First-principles data

formula, space group, system, theory, remark, result
α-quartz SiO2, P3221, "C on O's site next to Mg on Si's site, charge 0, spin 1, about C1 symmetry, nucleus: Si with 4 O at 1.59 to 1.69 Å, 2.75 Å from the atom with the most spin", DD-PBE0 on HSE06 geometries, the ground state is unsure, atomic spin population (Voronoi partitioning) 0.017 electrons
ZnInGaO4, R3m, Ag substitutional on In (AgIn), DD-RSH-CAM, -, maximum stable charge state 2 e; lower end of the stable charge-state range -2 e
bare Ru(0001) surface, -, "HfCl4 adsorbed on a full inhibitor layer of iodoethane (bound by EtI → C2H4* + I* + ½ H2; 2.5 per nm²), less one molecule per cell,, 1.57 nm² of surface per supercell", transition-state theory on rev-vdW-DF2//r2SCAN+rVV10, not checked against measurements; with estimated vibrations, "molecular desorption activation energy from the local Arrhenius slope at 250 °C 2.23 eV; 150 °C rate constant for desorption as the intact molecule, as log10(k/s⁻¹) -9.0; 250 °C rate constant for desorption as the intact molecule, as log10(k/s⁻¹) -3.9; 350 °C rate constant for desorption as the intact molecule, as log10(k/s⁻¹) -0.5"
diamond cubic Si, Fd-3m, "Ga migration by the vacancy mechanism, path: the lowest for long-range travel, on Si's site, paired with a vacancy of Si, charge 0", r²SCAN, -, diffusion energy barrier 1.34 eV
amorphous Si3N4 with 4.3 NH2 and 4.3 NH per 100 Å² of surface, -, "reaction N-H* + MoO2Cl2 → N-MoO2Cl* + HCl at a full inhibitor layer of methanesulfonic acid (bound by MeSO3H + NH2* → CH3SO3* + NH3; 3.4 per nm²), 1.16 nm² of surface per supercell", r2SCAN+rVV10, not checked against measurements; its edge-sharing tetrahedra may be unusually reactive; one patch of a glass that a learned potential made; the slab has a lower form, E_TS − E(separated reactants) 0.90 eV; E_a from the adsorbed state 1.70 eV; reaction energy from the separated reactants to the adsorbed products 0.00 eV; E(separated products) − E(separated reactants) 0.30 eV
gas-phase ion-pair formation e⁻ + Ir(C5Me5)(CO)2 → Ir(C5Me5)(CO)⁻ + CO⁺ + e⁻, -, -, B2GP-PLYP-D3(BJ)//ωB97X-D3(BJ), not checked against measurements, thermochemical onset at 0 K 15.66 eV
"hydroxylated monoclinic HfO2(-111), with 2.3 terminal OH and 2.3 bridging OH per nm²", -, "surface Hf atom (bonded to 6 O, and to O of the adsorbate; 1.7 Å below the adsorbate-free surface's top heavy atom) beside the adsorbed product of the step O-HfCl3* + H2O → O-HfCl2(OH)* + HCl (earlier: HfCl4 binds at O-H and loses Cl as HCl), coverage 0.76 per nm²", PBEsol ΔSCF on r2SCAN+rVV10 geometries, "its lab check passed, but had no case like this; its calibration, in a metal, may not carry over; the product may have lower forms; less sure for a transition metal in a compound", "E_B(Hf 4f7/2) (adsorbate-free surface E_vac = 0, calibrated to one experimental line) 21.05 eV"
the reaction Rh(C2H4)(acac)* → Rh(C2H4)* + acac* on Rh(211), -, acac: acetylacetonate, r2SCAN+rVV10//rev-vdW-DF2, this method puts whole depositions too far uphill; the slab's lower magnetic state isn't used, ΔE_rxn (species adsorbed separately) -0.29 eV
O vacancy near the amorphous ZrO2/amorphous Al2O3 interface, -, "5.4 Å into a-ZrO2 from interface 1, 3 Zr neighbors, E_F = E_VBM(a-ZrO2), O2 molecule reference", HISS, one site in one model; a lower structure may be missing; not checked against measurements, ΔH_f (q = +2) -3.32 eV
H/Si(110), -, "neutral S atom on Si's site, slab model with a 1.25 nm² lateral cell", r2SCAN+rVV10, this method missed its lab check, "E_seg(6→2), negative = favourable 0.12 eV; segregation energy from the sixth atomic layer to the third atomic layer, negative if favourable 0.06 eV; E(layer 4) − E(layer 6) 0.00 eV; segregation energy from the sixth atomic layer to the top atomic layer, with that site's H gone to the gas as ½ H2 (negative if favourable) -1.24 eV"
the reaction MoO2F2* → MoO2F* + F* on Mo(111), -, -, RPBE//rev-vdW-DF2, "no saddle, as the path falls straight to the products", "barrier along the proposed path, relative to the adsorbed reactant 0.26 eV; highest energy on the proposed pathway, relative to the vapour-phase reactant -3.59 eV"
Si2N2O, Cmc21, "F on O's site next to N on O's site, charge 0", r²SCAN, such values missed their lab check; the frozen core may make Si's shifts 10 to 20% too large, "mean initial-state Si 2p binding energy shift of 2 atoms at 2.1 Å from the defect centre, relative to the pristine crystal 0.80 eV; mean initial-state Si 2p binding energy shift of 2 atoms at 2.3 Å from the defect centre, relative to the pristine crystal -1.08 eV"
Al, Fm-3m, under [100] uniaxial compressive stress, r²SCAN, -, "Al–Al bond length (most elongated bond, 10% compressive strain) 2.942 angstrom; Al–Al bond length (most elongated bond, 11.2% compressive strain) 2.962 angstrom; Al–Al bond length (most elongated bond, 12% compressive strain) 2.977 angstrom; Al–Al bond length (most elongated bond, 12.5% compressive strain) 2.988 angstrom; Al–Al bond length (most elongated bond, 13% compressive strain) 3.000 angstrom; Al–Al bond length (most elongated bond, 14% compressive strain) 3.024 angstrom"
N loss from CH2N* to give CH2* and N* on the Si-terminated (210) facet of TiSi (axis convention b < c < a), -, -, harmonic transition-state theory on RPBE//rev-vdW-DF2, -, "200 °C forward rate constant, log10(k/s⁻¹) -2.9; 300 °C forward rate constant, log10(k/s⁻¹) -0.1; 400 °C forward rate constant, log10(k/s⁻¹) 1.9; log10 of the reverse reaction rate per site in s⁻¹ at unit coverages and 300 °C -3.3"
gas-phase reaction TiCpI3 → TiCpI2 + I, -, -, a collision-limit estimate on PBE0-D3(BJ), not checked against measurements, upper limit of log10 k∞ (k∞ in s⁻¹) at 200 °C -4.7; upper limit of log10 k∞ (k∞ in s⁻¹) at 300 °C -0.7; upper limit of log10 k∞ (k∞ in s⁻¹) at 400 °C 2.1